First-principles data

At the PBEsol level, Co₂Cu (space group #164) (under biaxial strain of +1% in the (0001) plane) shows a density of states N(E) averaged over approximately EF ± 0.2 eV of 0.752 states/eV per atom, an average band velocity magnitude at EF of 3.689 10⁵ m/s, a spin polarization ratio near the Fermi energy of -55.88 %, a maximum atom-resolved spin moment of 1.589 Bohr magnetons and a mean in-plane stress (negative in compression) of 4.306 GPa. At the PBE+D3(BJ) level, MoReSe₄ (space group #187) shows a density of states N(E) averaged over approximately EF ± 0.2 eV of 0.561 states/eV per atom.